First-principles data

Zn diffusion in bulk bcc Mo | RPBE (remark: the same calculation in r2SCAN missed its lab check) | energy of the substitutional Zn above the most stable state of Zn there: 0.00 eV | energy of the pair of substitutional Zn and a vacancy on Mo sites above the most stable state of Zn there: 2.58 eV